{"compound": "Si2GeN4", "space_group": "P21/m, #11", "system": "uniaxially strained by +1% along [100]", "method": "GFN1-xTB (tight binding)", "electron effective mass m* [m₀]": 1.09}
{"compound": "chalcostibite CuSbS2", "space_group": "Pnma", "system": "+1.6% biaxial strain in the (001) plane, other dimensions held", "method": "DFT-PBE", "electron effective mass m* [m₀]": 0.43}